Computed values

We ran B3LYP-D4/C-PCM with no outer waters on [Ta(C₂H₆O₇P₂)(OH)₃(H₂O)] in water (octahedral, singlet, ligand bound by 2 phosphoryl O, protonated at alcohol O and phosphoryl O ×2; ligand, in any protonation state: 1-hydroxyethane-1,1-diphosphonate) and found that its shortest bond length from Ta to the ligand's phosphoryl O is 2.051 Å, its longest bond length from Ta to the ligand's phosphoryl O is 2.056 Å, its shortest bond distance r(Ta–OH) is 1.886 Å, its length of the longest tantalum–hydroxide bond is 1.916 Å and its Ta–O(H2O) bond length is 2.242 Å.